First-principles data

Al (space group Fm-3m), randomly placed Ag atoms on Al sites, 12.0 per 100 lattice sites by GGA-PBEsol → typical dNN(Ag–Ag) 2.92 angstrom, typical nearest-neighbor distance from Ag to Al 2.81 angstrom, typical dNN(Al–Al) 2.82 angstrom